[PBEsol] YZrF6 [Fm-3m], +1.5% uniaxial strain along [110]: DOS near E_F (about ±0.2 eV) = 0.840 states/eV per atom, strain-induced change in total energy = 0.030 meV per atom, σ (uniaxial, tension positive) = 0.057 GPa
[optPBE-vdW] hexagonal dipotassium diselenide [P6_3/mmc]: computed minimum direct band gap = 0.887 eV
[revTPSS] orthorhombic Li2NbO6Ta [Amm2], ε_biax = +1% in the (001) plane: strain-induced change in total energy = 1.093 meV per atom, mean in-plane stress (negative in compression) = 1.352 GPa
[HSE12s] orthorhombic Au2BaGaGe [F222]: DOS near E_F (about ±0.4 eV) = 0.405 states/eV per atom
[HSE06+D3(BJ)] tetradymite-type Bi2SeTe2, uniaxially strained by +1.5% along [1-100]: computed minimum direct band gap = 0.315 eV, strain-induced change in total energy = 1.299 meV per atom, σ (uniaxial, tension positive) = 0.921 GPa [experiment: Bi2SeTe2 (R-3m): band gap 0.3 eV (n-type)]
[PBEsol] LiZnN [F-43m], -1% uniaxial strain along [111] (remark: without LO-TO splitting): highest Γ-point phonon frequency = 495 cm⁻¹
[r2SCAN+rVV10] orthorhombic tin(II) telluride [Pnma], under 4 GPa: softest optical mode frequency at q = 0 (negative if unstable) = 25.85 cm⁻¹
[PET-OMat-S (machine-learned potential)] triclinic CsS3Si [P-1], uniaxially strained by +1.5% along [100]: strain-induced change in total energy = 1.418 meV per atom, σ (uniaxial, tension positive) = 1.019 GPa
[HSE06] tetragonal LaScSi [I4/mmm]: DOS near E_F (about ±0.2 eV) = 0.780 states/eV per atom
[r²SCAN] monoclinic InLaSe2 [P2_1/m]: direction-averaged hole mass m_h (harmonic mean) = 0.908 m_e
[SCAN+rVV10] triclinic AuIn2LuO6 [P-1] (remark: doubtful): direction-averaged hole mass m_h (harmonic mean) = 1.249 m_e
[r²SCAN] rhombohedral Br6CaIn2Pb [R3], +3% strain along the [0001] axis, no transverse cell relaxation: softest optical mode frequency at q = 0 (negative if unstable) = 31.34 cm⁻¹, relative permittivity ε_r (electronic contribution, averaged over directions) = 3.883, directionally averaged long-wavelength refractive index = 1.970, linear birefringence (e-ray index minus o-ray index) = -0.020
[HISS+SOC] Ba4SeTe3 [Pmmm], at 1.5 GPa: computed minimum direct band gap = 2.232 eV
[evGW@r2SCAN] ilmenite-type zinc metatitanate: computed band-gap energy = 6.17 eV [experiment: band gap 3.1 eV]
[HSE06] HfHgSe2 [P3m1] (remark: doubtful: it includes the strain energy of another functional's geometry): heat of formation = -1.14 eV per atom
[r2SCAN+rVV10] rhombohedral Ba2Mn2O8Sr [R-3m] (remark: doubtful): direction-averaged hole mass m_h (harmonic mean) = 4.628 m_e